bare NiSi (010) substrate (Pnma axes, b < a, c), surface Ni atom (bonded to 5 Si, and to Al of the adsorbate; 0.1 Å below the adsorbate-free surface's top heavy atom) beside reacted AlMe3 (split into C2H6Al (on Ni and Si) and CH3 (on Si)), coverage 0.89 per nm²
functional: r2SCAN ΔSCF on r2SCAN+rVV10 geometries
remark: its lab check passed, but had no case like this; the thin slab distorts; the surface is metastable, as it has a lower form; other products may be lower
Ni 2p3/2 BE shift from the substrate signal: -0.59 eV
initial-state contribution to the substrate-referenced nickel 2p3/2 binding-energy shift: -0.65 eV
final-state (screening) contribution to the Ni 2p3/2 binding energy shift from the substrate line: 0.06 eV